Calculated properties

At the r²SCAN level, Ti impurity at the Σ9 (114)[1-10] symmetric tilt grain boundary in face-centered cubic Ir (Ir substitutional site, 0.6 Å off the boundary plane, 1 solute/1.25 nm²) (remark: this method missed its lab check) shows a ΔE_seg (bulk Ir substitutional reference, negative = exothermic segregation) of -0.11 eV.